Computed values

With DFT (r2SCAN), we obtain for Sc at the Σ11 (113)[1-10] symmetric tilt grain boundary in fcc Rh (one solute atom per 0.84 nm²) (remark: this method missed its lab check) a solute binding energy at the most stable site relative to a substitutional site in bulk Rh, negative if bound of -0.24 eV.